DFT results

Q: What does HSE06 on r2SCAN+rVV10 geometries give for antipolar orthorhombic (Pbca) Hf0.5Zr0.5O2 (clamped to the polar phase's (001) plane at +3% biaxial strain, in its own lowest orientation, one quasi-random Hf16Zr16O64 cell) (remark: not checked against measurements)?
A: The shift of the highest occupied level from its position in the polar Pca2_1 film, using anion alignment is -0.08 eV and the lowest unoccupied level relative to that of the polar Pca21 film, aligned at the anions is -0.33 eV.

Task: estimate the HSE06 on r2SCAN+rVV10 geometries result for polar orthorhombic (Pca21) ZrO2 with Y on 6.25% of the cation sites and compensating vacancies on 1.56% of the O sites (polar-phase (111) in-plane lattice, ε_∥ = -1%, this phase in its lowest-energy epitaxial orientation, single quasirandom Zr30Y2O63 supercell) (remark: not checked against measurements).
Answer: shift of the highest occupied level from its position in the polar Pca2_1 film, using anion alignment 0.00 eV and lowest unoccupied level relative to that of the polar Pca21 film, aligned at the anions 0.00 eV